Sc₅Co₄Pd [#123] (biaxial ε∥ = -1%, (001) plane) was studied in MACE-MPA-0 (machine-learned potential), where its cell volume per atom equals 16 Å³/atom.
Y₃RuZn₃Ge₂ [#189] was studied in PET-MAD-S 1.6 (machine-learned potential), where its lowest ω_opt(Γ) (< 0 if imaginary) equals 100.4 cm^-1.
Within r2SCAN, VWB₄ [#47] (uniaxial strain ε = -2% along [100]) is found to have a lattice parameter a of 2.968 Å, a length of lattice vector b of 3.146 Å, a unit-cell parameter c of 5.263 Å, a density ρ of 9.394 g/cc, a mean distance to the closest neighbouring atom of 1.921 Å and a shortest W–neighbor distance in the first coordination shell of 2.344 Å.
ordered Si₀.₅Ge₀.₅ [#187] (+1.5% (10-10) biaxial strain, out-of-plane dimension fixed) was studied in PET-MAD-S 1.6 (machine-learned potential), where its lowest ω_opt(Γ) (< 0 if imaginary) equals 66.25 cm^-1.